First-principles data

amorphous In-Ga-Zn oxide (In:Ga:Zn = 2:2:1), Ga atom (bonded to 4 O at 1.80 to 1.89 Å) (the higher in coupling of 2 such), defect-free, quenched sample 4 | LAK on r2SCAN geometries (remark: such values missed their lab check; a learned potential made the glass) | ⁷¹Ga quadrupole coupling C_Q (eQV_zz/h) -16.7 MHz
SiH3Cl adspecies on the Si termination of tetragonal MoSi2(112) | detailed balance with unit sticking on optB88-vdW//rev-vdW-DF2 (remark: the same calculation in rev-vdW-DF2 missed its lab check on binding energies) | log₁₀ of the desorption rate coefficient in s⁻¹ at 200 °C 11.3 | log₁₀ of the desorption rate coefficient in s⁻¹ at 300 °C 11.8 | log₁₀ of the desorption rate coefficient in s⁻¹ at 400 °C 12.1
CaPtAs (I41md, tetragonal), geometry optimized at the r²SCAN level | HSE06 | v_F (Fermi-surface average) 5.81 ×10⁵ m/s
amorphous InGaZnO_x (In/Ga/Zn molar ratio 3/1/2), O atom (of those within 4 Å) whose 1s level changes most at an O vacancy holding one H (charge +1) | HSE06 ΔSCF on r2SCAN geometries (remark: not checked against measurements; a learned potential made the glass; some sites aren't minima in HSE06; some sites include a lasting rearrangement of the glass) | 1-sigma scatter of the oxygen 1s core-electron binding energy shift (ΔCEBE) across 19 sites 0.42 eV
(110)-oriented silicon terminated with one hydrogen per topmost surface atom, reaction Si-H* + SiMe3(NMe2) → Si-NMe2* + SiHMe3 (SiMe3(NMe2) = (dimethylamino)trimethylsilane), 1.25 nm² periodic slab model | HSE06-D3(BJ)//r2SCAN+rVV10 (remark: not checked against measurements) | E(adsorbed products) − E(separated reactants) -0.23 eV | energy of the separated products relative to the separated reactants 0.16 eV | gaseous product desorption energy 0.40 eV
interstitial Sb in amorphous Zr61Ni39, starting positions at the largest voids, after relaxation, mean over sites | RPBE on r2SCAN geometries (remark: the same calculation in r2SCAN missed its lab check; a learned potential made the glass; single hops understate the barrier to diffusion) | energy barrier of the most facile single hop 1.15 eV
gas-phase dissociation HfCl2(OtBu) → HfCl(OtBu) + Cl | PBE0-D3(BJ)//ωB97X-D3(BJ) (remark: not checked against measurements; the spin-orbit correction may lower a closed shell slightly too much) | BDE(0 K) 5.27 eV
hydroxylated m-ZrO2(-111) slab with 4.5 bridge-bonded OH per nm² of surface, surface O atom (bonded to 3 Zr, and to Zr of the adsorbate; 0.7 Å below the adsorbate-free surface's top heavy atom) beside the adsorbed product of the step (O)2Zr(C5H5)(NMe2)* + H2O → (O)2Zr(C5H5)(OH)* + HNMe2 (earlier: ZrCp(NMe2)3 binds at O-H and loses NMe2 as HNMe2, then the grafted group loses NMe2 as HNMe2 to another O-H), adsorbed at an areal density of 0.75/nm² | r2SCAN ΔSCF on r2SCAN+rVV10 geometries (remark: its lab check passed, but had no case like this; the product may have lower forms) | oxygen 1s ionisation energy referred to the adsorbate-free surface's vacuum level after calibration against a single measured line 534.66 eV | binding energy offset of the oxygen 1s photoemission peak from the substrate's own peak 0.00 eV | initial-state contribution to the substrate-referenced oxygen 1s binding-energy shift 0.04 eV | O 1s final-state shift vs. the substrate line -0.04 eV
SiF3O → SiOF2 + F (gas phase) | ωB97M-V//ωB97X-D3(BJ) (remark: not checked against measurements) | BDE(0 K) 4.20 eV
gas-phase reaction [Y(NHMe)3]2 → 2 Y(NHMe)3 | ωB97M(2)//PBE0-D3(BJ) (remark: not checked against measurements) | heat of dissociation at 298 K 252.1 kJ/mol
MoPt2 (Immm), r2SCAN structure, axes a < b < c | r2SCAN + Boltzmann transport with a constant mean free path (remark: not checked against measurements; the lattice has imaginary phonons at 295 K in one or more functionals) | three-axis average of the transverse orbital MR at a field-mean free path product of 100 T nm 0.81 % | three-axis average of the transverse orbital MR at a field-mean free path product of 1000 T nm 26 % | longitudinal orbital MR ratio [ρ(B) − ρ(0)]/ρ(0) at Bℓ = 100 T nm, three-axis mean 0.39 % | longitudinal orbital MR ratio [ρ(B) − ρ(0)]/ρ(0) at Bℓ = 1000 T nm, three-axis mean 14 %
amorphous InGaZnO_x (In/Ga/Zn molar ratio 5/1/6), O atom (of a hydroxyl; neighbours In at 2.23 Å (which has 6 O), Zn at 2.29 Å (4 O), In at 2.34 Å (6 O); H at 0.981 Å; 0.98 Å from the defect) at interstitial H (charge -1; as a hydroxyl; nearest metals In at 2.6 Å, In at 2.7 Å, In at 2.7 Å, Zn at 2.8 Å and Ga at 2.9 Å) | r2SCAN ΔSCF (remark: a learned potential made the glass; metals trap two of the electrons, and in HSE06 such forms are almost never as stable as charge +1; includes a lasting rearrangement of the glass; without the cell's charged background, about 0.2 eV higher per unit of positive charge) | O 1s binding energy relative to the average for oxygen in the defect-free film 1.23 eV
AP-stacked bilayer ZrSe2 along the sliding path from AbC AcB to AbC BaC, ε_biaxial = -2%, registry given bottom first, anions in caps | rev-vdW-DF2 (remark: not checked against measurements; rough, as the gap is nearly or fully closed) | change in the electrostatic potential offset (upper vacuum plateau minus lower) -186.4 mV | out-of-plane 2D switchable polarisation (magnitude of ΔP_z/2) 0.825 pC/m
wurtzite GaN (P63mc), Sn on Ga's site next to a vacancy of Ga, net spin 1 μB at charge -1 and 0 μB at charge -2 | HSE06 (remark: such energies were too low in their lab check) | vertical photoluminescence energy for electron capture at charge -1 0.64 eV | vertical excitation energy from the defect level to the CBM, initial charge state -2 1.85 eV | vertical emission energy for radiative capture of a hole by the defect in charge state -2 1.36 eV | E_abs for hole photoemission to the valence band from q = -1 (vertical) 2.57 eV
single Ta atom on freestanding pristine monolayer 1H-WS2 | HSE06+rVV10 on r2SCAN+rVV10 geometries (remark: not checked against measurements; assumes that the spin changes freely; a lower state that displaces an atom of the sheet isn't counted) | activation energy for penetration of the sheet from its lowest-energy site 2.29 eV
a free-standing (-111) film of 6 cation layers cut from monoclinic (P21/c) HfO2, bare, doped with 2 Nd for Hf and 1 O vacancy per 44 Å² cell, dopants in the middle layers | r2SCAN+rVV10 (remark: not checked against measurements) | mean CN_eff(Nd) 7.2 | mean Nd bond distance 2.380 angstrom | average net Bader charge per Nd atom 2.17 e | smallest neodymium–neodymium spacing 3.81 angstrom | minimum distance between Nd and the oxygen vacancy 1.92 angstrom | mean change of the bond vectors well away from the dopants 0.09 angstrom
Ru(CH3C(CH)C(CH2)CH3)(CO)3(ads) on Ru(10-11) | RPBE//rev-vdW-DF2 (remark: the same calculation in rev-vdW-DF2 missed its lab check; some starts fell apart, so it may be short-lived) | formation energy referenced to solid Ru and gas-phase CH4, H2O and H2 10.72 eV
clean C54-TiSi2(001), C atom (bonded to 3 H and C; C-C 1.50 Å) of intact adsorbed acetylacetone (enol), adsorbed at an areal density of 0.64/nm² | r2SCAN on r2SCAN+rVV10 geometries (remark: the thin slab distorts; the surface is metastable, as it has a lower form) | atoms-in-molecules (AIM) charge on C in the ground state 0.01 e
Σ3 (110) twist grain boundary in fluorite NiSi2 | r2SCAN (remark: not checked against measurements) | work of separation 1.87 J/m²
a vacancy of Se beside a vacancy of Se in the same plane in free-standing monolayer 1T-SnSe2 | r2SCAN+rVV10 + SOC (remark: a shallow level, mostly set by the cell's size; depends on the cell's size; such values missed their lab check) | double donor level (+2/+1) above E_v 0.25 eV | double donor level (+2/+1) below E_c 0.83 eV | vacuum-aligned ε(+2/+1) -6.05 eV
amorphous InGaZnO_x (In/Ga/Zn molar ratio 2/1/3), H atom (neighbours Zn at 1.67 Å (which has 3 O), In at 1.96 Å (4 O); nearest O at 2.57 and 2.77 Å) at interstitial H (charge -1; as H on metal; nearest metals Zn at 1.7 Å, In at 2.0 Å, Zn at 3.0 Å, In at 3.0 Å and Zn at 3.5 Å) | r2SCAN (remark: such values missed their lab check, which had only other elements; a learned potential made the glass; usually not the lowest form at this charge) | NQCC C_Q for ²H 0.062 MHz | asymmetry parameter η of the electric field gradient tensor 0.23
amorphous In-Zn oxide (In:Zn = 1:1), In atom (bonded to 5 O; to 6 O without the defect; 2.57 Å from the defect) at an O vacancy (charge +2; the missing O was bonded to 1 In and 3 Zn; nearest metals Zn at 2.0 Å, Zn at 2.2 Å, Zn at 2.5 Å, In at 2.6 Å and Zn at 3.4 Å) | r2SCAN (remark: such values missed their lab check, which had only other elements; a learned potential made the glass) | ¹¹⁵In quadrupolar coupling constant C_Q 189 MHz | asymmetry parameter η of the electric field gradient tensor 0.24
TiN (100), bare, reaction MoCl5 → MoCl4* + Cl* at a full inhibitor layer of benzotriazole (bound by benzotriazole → C6H4N3* + ½ H2; 5.0 per nm²), 1.78 nm² supercell, gas pressure 10 Pa | transition-state theory on r2SCAN+rVV10 (remark: not checked against measurements; from a constrained structure, not a true saddle; its electronic state is in doubt; the adsorbed precursor is ionized, so this holds only at about one per cell; the final products' energy is unknown; with estimated vibrations) | base-10 logarithm of the per-site net rate in s⁻¹ at 250 °C, assuming no competing reactions -35.0 | base-10 logarithm of the per-site net rate in s⁻¹ at 400 °C, assuming no competing reactions -27.7 | base-10 logarithm of the per-site net rate in s⁻¹ at 550 °C, assuming no competing reactions -23.1
amorphous In-Ga-O with In:Ga = 1:1, O atom (of a hydroxyl; neighbours Ga at 1.94 Å (which has 5 O), In at 2.18 Å (6 O), In at 2.54 Å (6 O); H at 1.022 Å; 1.02 Å from the defect) at interstitial H (charge +1; as a hydroxyl; nearest metals Ga at 2.4 Å, Ga at 2.5 Å, In at 2.5 Å, In at 2.6 Å and Ga at 3.1 Å) | LAK on r2SCAN geometries (remark: such values missed their lab check; a learned potential made the glass) | ¹⁷O C_Q -3.71 MHz | asymmetry parameter η of the electric field gradient tensor 0.29
organosilicate glass (SiCOH) with CH2 as a quarter of its bridges (modelled as Si32C16O48H32), reaction Si-O + HBr → Si-Br + H-O of one molecule with one Si-O bond, at one 1.64 Å bond picked for a low transition state, with the attacked Si bonded to 3 O and 1 C, and the leaving O to 2 Si at an angle of 135° to the bond | r2SCAN on r2SCAN+rVV10 geometries (remark: not checked against measurements; the glass is a bond-switching model) | energy of the pre-reaction complex relative to the gas-phase molecule and the bare glass 0.17 eV
gaseous Nb(O)H2⁻, triplet, anion of: dihydridooxoniobium | ωB97X-D3(BJ) | charge on the Nb atom from Hirshfeld population analysis (HPA) 0.13 e | charge on the O atom from Hirshfeld population analysis (HPA) -0.54 e | q_Hirshfeld per H atom -0.29 e | Hirshfeld spin on Nb 1.96 | Hirshfeld spin on O -0.02 | Hirshfeld N_α − N_β for each H atom 0.03
adsorbed SiHN(C(CH3)(NCH(CH3)2))(CH(CH3)2) on copper (111) | optB88-vdW//rev-vdW-DF2 (remark: the same calculation in rev-vdW-DF2 missed its lab check) | energy of formation from CH4(g), NH3(g), SiH4(g) and H2(g) 5.48 eV
GaMe adsorbed on hydroxylated α-Al2O3(0001), with 15.3 bridging OH per nm², undissociated, 0.73 molecules/nm² | r2SCAN+rVV10 | Bader charge on the adsorbate (net, positive for electron loss) 0.04 e | adsorption-induced vacuum level shift 0.52 eV
GeF3-H + CH3CO3H reaction (Ge–H oxidation, aqueous), with 3 extra water molecules treated explicitly, 1 mol L⁻¹ etchant, oxidation via a multistep mechanism | ωB97M-V/C-PCM//B3LYP-D4 (remark: this method missed its lab check; no saddle was found, so a constrained structure stands in for it; in ωB97M-V/SMD it lies below a neighboring minimum, so is no barrier from that side) | ΔG at 25 °C from the separated reactants to the first transition state (Ge–O bond formation with hydrogen transfer) 36.0 kJ/mol
diamond (carbon), Na interstitial defect, charge state +1, free-carrier scattering neglected | HSE06 (partly with r2SCAN force constants) + T-matrix and Boltzmann transport (remark: the same calculation in r2SCAN missed its lab check on dopants that give free carriers; from a small supercell, whose images affect the defect strongly) | lattice thermal conductivity at 300 K for a defect concentration of 1 × 10¹⁷ cm⁻³ 2590 W m-1 K-1 | κ_L at 300 K with 1 × 10¹⁸ defects/cm³ 2410 W m-1 K-1 | κ_ph (T = 300 K, n_def = 1 × 10¹⁹ cm⁻³) 1600 W m-1 K-1 | lattice contribution to the thermal conductivity at 300 K with 1 × 10²⁰ defects per cm³ 688 W m-1 K-1 | 300 K lattice thermal conductivity at a defect density of 1E21 cm-3 268 W m-1 K-1
CH3OH oxidative addition at the iridium center of Ir(acac)(CO) yielding IrH(CH3O)(acac)(CO) in the gas phase, acac: acetylacetonate | r2SCAN-D4//ωB97X-D3(BJ) (remark: the same calculation in ωB97M-V missed its lab check on transition metals' reaction enthalpies) | 298 K reaction enthalpy -141.6 kJ/mol
a single Cu adatom on one layer of pseudomorphic W on Mo(110) | RPBE (remark: the same calculation in r2SCAN+rVV10 missed its lab check on metal adatoms; the added element's arrangement is assumed) | adsorption energy relative to the free atom (negative = bound) -3.120 eV